Simulation summary

HSE06 run on Al_Ti in the TiN(001)/a-ZrO2/TiN(001) stack with 5.2 excess O per nm², in the electrode's outer plane at interface 1, at a site bonded to 5 N + 1 O, 8.6×10¹³ per cm² (remark: one site in one model) finished: Bader charge of the Al atom = 2.53 e
r²SCAN+rVV10 run on MgZnSe2 (P-4m2), Al on Zn's site, an ordered alloy finished: Bader charge of the Al atom (defect charge +1) = 2.26 e